Calculated properties

copper metavanadate (CuV$_2$O$_6$) (C2/c, monoclinic) | r2SCAN+U | formation enthalpy: -2.0 eV/atom